DFT results

* Au (space group Fm-3m): GGA-PBE bulk modulus 138 GPa [experiment: bulk modulus = 165 GPa]
* vacancy-ordered double perovskite Cs2WCl6 (space group Fm-3m, cubic): GGA-PBEsol bulk modulus 13 GPa
* CoAl2 (space group P-3m1, trigonal): MEAM (force field) (remark: doubtful: it relaxed to a cell whose proportions differ from the given one's by over 8%) bulk modulus 123 GPa
* CdZnSnO4 (space group Pmma, orthorhombic): SevenNet-0 (machine-learned potential) bulk modulus 132 GPa